| Compound | Case | Theory | Remark | Result |
|---|---|---|---|---|
| a-Al2O3 with a surface OH coverage of 7.2 per nm² | reaction O-H* + SiH4 → O-SiH3* + H2, 1.11 nm² of surface per supercell | r²SCAN+rVV10 | this method missed its lab check on barriers; a higher saddle may lie on the way; an unconfirmed saddle; includes a surface proton's move; one patch of a glass that a learned potential made; other bonds change too; the slab has a lower form | Ea from the adsorbed state 0.80 eV |
| amorphous WO3 with an OH density of 4.1 nm⁻², as a model of native W oxide | reaction C4H9S* + H2O → BuSH + OH* at a full inhibitor layer of butanethiol (bound by BuSH + OH* → C4H9S* + H2O; 4.1 per nm²), 1.46 nm² of surface per supercell | optB88-vdW//r²SCAN+rVV10 | r2SCAN+rVV10 missed its lab check on layers' densities and losses; an approximate top, which may be no true saddle; one patch of a glass that a learned potential made | Ea from the adsorbed state 1.46 eV; TS energy relative to separated reactants 0.91 eV |